DFT results

At the LAK on r2SCAN geometries level, Si3Ge (P-4m2) doped with nitrogen to 3.8×10²⁰ cm⁻³ (3.12% of the germanium sites) (ordered alloy, periodic array of neutral dopants, at the undoped r2SCAN lattice, site symmetry m, no spin-orbit coupling) (remark: not checked against measurements; another form is close in energy, and other methods may prefer it) shows a magnetic moment per dopant atom of 1 μ_B, a site-projected magnetic moment of N of 0.06 μ_B and a mag. moment on the atoms bonded to N of 0.26 μ_B. According to TASK on r2SCAN geometries, ZnSe (F-43m) with Ga replacing 3.12% of the Zn atoms (6.9×10²⁰ cm⁻³) (periodic array of neutral dopants, at the undoped r2SCAN lattice, no spin-orbit coupling) (remark: not checked against measurements; its carriers are neither clearly free nor bound) has a magnetic moment per dopant atom of 1 μ_B, a site-projected magnetic moment of Ga of 0.36 μ_B and a mag. moment on the atoms bonded to Ga of 0.31 μ_B. According to HSE06 on r2SCAN geometries, SiGe (F-43m) with a substitutional vanadium concentration of 1.5×10²¹ cm⁻³ (6.25% of the silicon sublattice) (ordered alloy, periodic array of neutral dopants, at the undoped r2SCAN lattice, no spin-orbit coupling) (remark: not checked against measurements; unreliable, as the coarse k-mesh may polarize the carriers falsely; its carriers are neither clearly free nor bound) has a magnetic moment per dopant atom of 3 μ_B, a site-projected magnetic moment of V of 2.41 μ_B and a mag. moment on the atoms bonded to V of 0.00 μ_B. At the HSE06 on r2SCAN+rVV10 geometries level, 2H-MoS2 (P63/mmc) with F on 6.25% of the S sites (2.3×10²¹ cm⁻³) (bulk layered crystal, periodic array of neutral dopants, at the undoped r2SCAN+rVV10 lattice, site symmetry m, no spin-orbit coupling) (remark: not checked against measurements; another form is close in energy, and other methods may prefer it) shows a magnetic moment per dopant atom of 1 μ_B, a site-projected magnetic moment of F of 0.05 μ_B and a mag. moment on the atoms bonded to F of 0.96 μ_B. According to r2SCAN, InAs (F-43m) with Hf replacing 3.12% of the In atoms (5.6×10²⁰ cm⁻³) (periodic array of neutral dopants, at the undoped r2SCAN+rVV10 lattice, no spin-orbit coupling) (remark: not checked against measurements; dopant states pin the Fermi level, so the carrier count is an estimate) has a magnetic moment per dopant atom of 0.35 μ_B, a site-projected magnetic moment of Hf of 0.15 μ_B and a mag. moment on the atoms bonded to Hf of -0.01 μ_B. At the TASK on r2SCAN geometries level, Si3Ge (P-4m2) with N on 0.694% of the Si sites (2.5×10²⁰ cm⁻³) (ordered alloy, periodic array of neutral dopants, site beside 4 Si, at the undoped r2SCAN lattice, site symmetry m, no spin-orbit coupling) (remark: not checked against measurements) shows a magnetic moment per dopant atom of 1 μ_B, a site-projected magnetic moment of N of 0.05 μ_B and a mag. moment on the atoms bonded to N of 0.28 μ_B. According to HSE06 on r2SCAN geometries, AlSb (F-43m) with O replacing 3.12% of the Sb atoms (5.4×10²⁰ cm⁻³) (periodic array of neutral dopants, at the undoped r2SCAN+rVV10 lattice, site symmetry 3m, no spin-orbit coupling) (remark: not checked against measurements) has a magnetic moment per dopant atom of 1 μ_B, a site-projected magnetic moment of O of 0.03 μ_B and a mag. moment on the atoms bonded to O of 0.15 μ_B. According to LAK on r2SCAN+rVV10 geometries, 2H-MoTe2 (P63/mmc) with F on 1% of the Te sites (2.6×10²⁰ cm⁻³) (bulk layered crystal, periodic array of neutral dopants, at the undoped r2SCAN+rVV10 lattice, site symmetry m, no spin-orbit coupling) (remark: not checked against measurements; another form is close in energy, and other methods may prefer it) has a magnetic moment per dopant atom of 1 μ_B, a site-projected magnetic moment of F of 0.04 μ_B and a mag. moment on the atoms bonded to F of 1.12 μ_B. According to LAK on r2SCAN geometries, In2O3 (Ia-3) with Pb on 3.12% of the In sites (9.5×10²⁰ cm⁻³) (periodic array of neutral dopants, site beside 6 O, at the undoped r2SCAN lattice, site symmetry 2, no spin-orbit coupling) (remark: not checked against measurements; another form is close in energy, and other methods may prefer it; its carriers are neither clearly free nor bound) has a magnetic moment per dopant atom of 0.48 μ_B, a site-projected magnetic moment of Pb of 0.14 μ_B and a mag. moment on the atoms bonded to Pb of 0.24 μ_B.